Computed values

With HSE06 (partly with r2SCAN force constants) + T-matrix and Boltzmann transport, we obtain for Fe substituting for C (Fe$_{C}$) in 4H-CSi (P6$_{3}$mc, no. 186) (4H polytype, quasi-cubic (k) C site, charge +1, 1 unpaired electron, Fe relaxed off the site, like an interstitial beside a vacancy, no free-carrier scattering, 1e20 defects/cm³, 300 K, relaxation-time approximation) (remark: the same calculation in r2SCAN missed its lab check on dopants that give free carriers; the defect's scattering is probably a little low; leaves out scattering by the defect's spin or reorientation; may not be converged in the phonon mesh; from a small supercell, whose images affect the defect strongly) a frequency below which phonons carry 50% of the heat of 2.1 THz and a phonon mean free path (MFP) at which cumulative κ reaches 50% of the total of 2400 nm.

Calculations on interstitial Ru in wurtzite AlN (P63mc) (charge +2, no free-carrier scattering, 1e20 defects/cm³, 300 K, relaxation-time approximation) with HSE06 (partly with r2SCAN force constants) + T-matrix and Boltzmann transport (remark: the same calculation in r2SCAN missed its lab check on dopants that give free carriers; the defect's scattering is probably a little low) yield a frequency below which phonons carry 50% of the heat of 3.1 THz and a phonon mean free path (MFP) at which cumulative κ reaches 50% of the total of 360 nm.

With r2SCAN + T-matrix and Boltzmann transport, we obtain for Rh substituting for Si (Rh$_{Si}$) in zinc-blende GeSi (ordered model, charge 0, 1 unpaired electron, N$_{d}$ = 1·10²⁰ cm⁻³, T = 300 K, relaxation-time approx.) (remark: this method missed its lab check; leaves out scattering by the defect's spin or reorientation; rough, as its electronic state depends on the k-points; the real, disordered material conducts heat much less well) a frequency below which phonons carry 50% of the heat of 2.9 THz and a phonon mean free path (MFP) at which cumulative κ reaches 50% of the total of 76 nm.

With PBEsol (partly with r2SCAN force constants) + T-matrix and Boltzmann transport, we obtain for Au substituting for Zn (Au$_{Zn}$) in zincite (OZn) (charge state +1, off-center Au, free-carrier scattering neglected, defect concentration 1×10²⁰ cm⁻³, 300 K, RTA) (remark: the same calculation in r2SCAN missed its lab check on dopants that give free carriers; the defect's scattering is probably a little low; sensitive to a small gap between the defect's levels) a frequency below which phonons carry 50% of the heat of 2.0 THz and a phonon mean free path (MFP) at which cumulative κ reaches 50% of the total of 50 nm.

With HSE06 (partly with r2SCAN force constants) + T-matrix and Boltzmann transport, we obtain for Si in an interstitial position (Si$_{i}$) in cubic In$_{2}$O$_{3}$ (q = +4, defect density 1×10²⁰ cm⁻³, RTA at 300 K, without phonon-carrier scattering) (remark: the same calculation in r2SCAN missed its lab check on dopants that give free carriers; the defect's scattering is probably a little low) a frequency below which phonons carry 50% of the heat of 1.2 THz and a phonon mean free path (MFP) at which cumulative κ reaches 50% of the total of 160 nm.